At the HSE06 on r2SCAN geometries level, an O atom (bonded to 1 In and 3 Zn; 3.99 Å from the defect) at an O vacancy holding one H (charge -1; as H on metal; the missing O was bonded to 2 In and 2 Zn; nearest metals In at 1.7 Å, Zn at 1.9 Å, In at 2.1 Å, Zn at 2.4 Å and Ga at 3.4 Å) in a-InGaZnO<sub>4</sub> obtained at a quenching rate of 3 K ps⁻¹ (remark: such values missed their lab check; a learned potential made the glass; it may ionize in a larger cell; metals trap two of the electrons, and in HSE06 such forms are almost never as stable as charge +1) shows a NQCC C_Q for ¹⁷O of -2.59 MHz.

According to LAK on r2SCAN geometries, an O atom (bonded to 1 In and 2 Ga; 2.79 Å from the defect) at interstitial H (charge -1; as a hydroxyl; nearest metals Ga at 2.4 Å, Zn at 2.5 Å, In at 2.6 Å, Zn at 2.8 Å and Zn at 2.8 Å) in amorphous phase of In-Ga-Zn-O with 1:3:2 cation stoichiometry (remark: such values missed their lab check; a learned potential made the glass; metals trap two of the electrons, and in HSE06 such forms are almost never as stable as charge +1) has a NQCC C_Q for ¹⁷O of 4.84 MHz.